Crystal; Symmetry; System; Theory; Result
Mg₃CdTe₄; P4̄3m; point defect Moᵢ, ordered phase of the alloy; r²SCAN+rVV10; "Q_Bader(Mo), q = +3 0.91 e; Q_Bader(Mo), q = +2 0.70 e; Q_Bader(Mo), q = +1 0.40 e; Q_Bader(Mo), q = 0 0.37 e"
MgZnO₂; Pmc2₁; point defect Mo_Zn, ordered phase of the alloy; r²SCAN; "Q_Bader(Mo), q = +4 2.82 e; Q_Bader(Mo), q = +3 2.52 e; Q_Bader(Mo), q = +2 2.16 e"
Ga₇AlAs₈; F4̄3m; point defect Mo_Ga, chemically ordered alloy, 4a site, 4 As neighbors, mean bond length 2.46 Å; r²SCAN; "Q_Bader(Mo), q = +1 0.94 e; Q_Bader(Mo), q = -1 0.70 e"